r²SCAN+rVV10 run on P4_2/nmc ZrO2(101) covered by P6_3/mmc Os(0001) finished: shortest distance across the interface = 2.09 Å, dipole potential step across the interface = 0.809 eV
r²SCAN+rVV10 with HSE06 band edges run on P6_3mc CdBr2(0001) [4H polytype] on P6_3/mmc MoTe2(0001) finished: Ev(CdBr2) - Ev(MoTe2) = -2.74 eV, Ec(CdBr2) - Ec(MoTe2) = -0.0632 eV
r2SCAN run on NiCuAl3 (space group P3m1) finished: incompressibility = 132 GPa
r²SCAN+rVV10 with HSE06 band edges run on P4_2/mnm CoGa3(111) on top of P6_3/mmc BN(0001) (remark: this method failed a lab check: a barrier's change between two metals on one substrate) finished: n-type SBH = 2.96 eV, p-type SBH = 2.56 eV
r2SCAN run on TiTaWGeC2 (space group P63mc) finished: E_form = -0.49 eV atom⁻¹
r²SCAN+rVV10 run on Pbam Bi2Al4O9(100) covered by C2/c MgGeO3(010) finished: W_sep = 0.178 J/m2, shortest distance across the interface = 2.66 Å, dipole potential step across the interface = -0.177 eV
r²SCAN+rVV10 run on F-43m AlAs(110) on R-3m RbLaO2(10-14) finished: W_sep = 0.744 J/m2, shortest distance across the interface = 1.74 Å, dipole potential step across the interface = 2.14 eV
r²SCAN with HSE06 band edges run on Ti2AlN on an InP(001) substrate (remark: this method failed a lab check: a barrier's change between two contacts on one III–V crystal; this method failed a lab check: a barrier's change between two nitrides or other such compounds on Si or Ge) finished: n-type SBH = 0.342 eV, p-type SBH = 0.994 eV